Simulation summary

compound  space group  theory  remark  result
palladium phosphide Pd15P2  R-3, no. 148  RPBE//rev-vdW-DF2  not checked against measurements; counts from a falsely ferromagnetic state of an element  enthalpy of formation at 298 K from solid Pd and black phosphorus (harmonic approximation) -0.261 eV per atom
Ta5B6  Cmmm  RPBE//rev-vdW-DF2  not checked against measurements  heat of formation at 298 K from harmonic phonons -0.793 eV per atom
delta-Pd2Al3  -  rev-vdW-DF2  counts from a falsely ferromagnetic state of an element  heat of formation at 298 K from harmonic phonons -0.772 eV per atom
beta-silicon carbide  -  r2SCAN+rVV10//rev-vdW-DF2  not checked against measurements  heat of formation at 298 K from harmonic phonons -0.331 eV per atom
3R-zirconium dichloride  -  optB88-vdW//rev-vdW-DF2  not checked against measurements  harmonic formation enthalpy at 298 K relative to solid Zr and gaseous Cl2 at 1 bar -1.923 eV per atom
Pd5Al3 intermetallic  Pbam, no. 55  r2SCAN+rVV10//rev-vdW-DF2  counts from a falsely ferromagnetic state of an element  heat of formation at 298 K from harmonic phonons -0.848 eV per atom
RuZn3 intermetallic  I4/mmm, no. 139  RPBE//rev-vdW-DF2  not checked against measurements  heat of formation at 298 K from harmonic phonons -0.116 eV per atom
iridium diphosphide (IrP2)  P21/c, no. 14  r2SCAN+rVV10//rev-vdW-DF2  not checked against measurements  enthalpy of formation at 298 K from solid Ir and black phosphorus (harmonic approximation) -0.823 eV per atom
pyrite platinum diphosphide  -  optB88-vdW//rev-vdW-DF2  not checked against measurements  enthalpy of formation at 298 K from solid Pt and black phosphorus (harmonic approximation) -0.683 eV per atom
VP4  C2/c  r2SCAN+rVV10//rev-vdW-DF2  not checked against measurements  enthalpy of formation at 298 K from solid V and black phosphorus (harmonic approximation) -0.435 eV per atom
AlB2-type zirconium diboride  -  RPBE//rev-vdW-DF2  not checked against measurements  heat of formation at 298 K from harmonic phonons -1.007 eV per atom
scandium carbide Sc2C3  I-43d, no. 220  r2SCAN+rVV10//rev-vdW-DF2  not checked against measurements; has imaginary modes; counts from a magnetic state of an element, which rev-vdW-DF2 finds nonmagnetic  heat of formation at 298 K from harmonic phonons -0.455 eV per atom
beta-silicon nitride  -  RPBE//rev-vdW-DF2  not checked against measurements; has imaginary modes  harmonic formation enthalpy at 298 K relative to solid Si and gaseous N2 at 1 bar -0.854 eV per atom
rock-salt zirconium carbide  -  RPBE//rev-vdW-DF2  not checked against measurements  heat of formation at 298 K from harmonic phonons -0.870 eV per atom
β-Nb2N  P-31m  r2SCAN+rVV10//rev-vdW-DF2  not checked against measurements  harmonic formation enthalpy at 298 K relative to solid Nb and gaseous N2 at 1 bar -1.100 eV per atom
molybdenum trifluoride (MoF3)  R-3c, no. 167  rev-vdW-DF2  not checked against measurements; has imaginary modes; open d shells are described poorly without a U  harmonic formation enthalpy at 298 K relative to solid Mo and gaseous F2 at 1 bar -2.263 eV per atom
o-Ni4B3  -  optB88-vdW//rev-vdW-DF2  not checked against measurements  heat of formation at 298 K from harmonic phonons -0.245 eV per atom
platinum phosphide Pt5P2  C2/c, no. 15  RPBE//rev-vdW-DF2  not checked against measurements  enthalpy of formation at 298 K from solid Pt and black phosphorus (harmonic approximation) -0.392 eV per atom
Sc2Al intermetallic  P63/mmc, no. 194  r2SCAN+rVV10//rev-vdW-DF2  counts from a magnetic state of an element, which rev-vdW-DF2 finds nonmagnetic  heat of formation at 298 K from harmonic phonons -0.391 eV per atom
niobium boride Nb3B4  Immm, no. 71  r2SCAN+rVV10//rev-vdW-DF2  not checked against measurements  heat of formation at 298 K from harmonic phonons -0.862 eV per atom
rock-salt titanium carbide  Fm-3m, no. 225  rev-vdW-DF2  not checked against measurements  heat of formation at 298 K from harmonic phonons -0.958 eV per atom
Sc7P3  P63mc  optB88-vdW//rev-vdW-DF2  not checked against measurements  enthalpy of formation at 298 K from solid Sc and black phosphorus (harmonic approximation) -1.014 eV per atom
HfI4  C2/c  r2SCAN+rVV10//rev-vdW-DF2  not checked against measurements; has imaginary modes  harmonic formation enthalpy at 298 K relative to solid Hf and gaseous I2 at 1 bar -1.329 eV per atom
niobium pentafluoride (NbF5)  C2/m, no. 12  RPBE//rev-vdW-DF2  not checked against measurements; has imaginary modes  harmonic formation enthalpy at 298 K relative to solid Nb and gaseous F2 at 1 bar -3.002 eV per atom
niobium boride Nb5B6  Cmmm, no. 65  r2SCAN+rVV10//rev-vdW-DF2  not checked against measurements  heat of formation at 298 K from harmonic phonons -0.868 eV per atom